Computed values

Crystal  Space group  System  Method  Remark  Surface energy σ [J/m^2]
CuRh3Sc4(1 1 0) surface  P4/mmm  d_slab = 9.0 Å  DFT (PBEsol)  -  1.65
AgPt8(1 0 0) surface  I4/mmm  d_slab = 15.1 Å  r2SCAN meta-GGA  -  1.90
Ag2SbF8(0 0 1) surface  C2/m  d_slab = 8.8 Å  HSE06 hybrid DFT  doubtful: it includes the strain energy of another functional's geometry  0.06
lanthanum lutetium oxide(11-20) surface  P3m1  d_slab = 3.7 Å  SCAN  doubtful: it includes the strain energy of another functional's geometry  1.07
Al2ScSi2(0001) surface  P-3m1  d_slab = 12.3 Å  HSE06 hybrid DFT  doubtful: it includes the strain energy of another functional's geometry  1.00
YWN3  Ama2  (100) surface, 5.6 Å film  HSEsol  doubtful: it includes the strain energy of another functional's geometry  1.66
AgAu4Pd4(1 0 0) surface  I4/mmm  d_slab = 8.4 Å  DFT (PBEsol)  -  1.65
Ni7Fe3(1 1 0) surface  C2/m  d_slab = 13.4 Å  PET-OMat-S (machine-learned potential)  -  2.52
Li2PtAl  F-43m  (110) surface, 12.7 Å film  DFT-LDA  doubtful: it includes the strain energy of another functional's geometry  1.23
B3P2As(11-20) surface  P3m1  d_slab = 9.8 Å  HSE06 hybrid DFT  doubtful: it includes the strain energy of another functional's geometry  1.90
MgAg8Sn2  C2/m  (110) surface, 7.9 Å film  PET-OMat-S (machine-learned potential)  -  0.80
GaInNAs(0 1 0) surface  Cm  d_slab = 5.5 Å  PET-OMAD-S (machine-learned potential)  -  0.50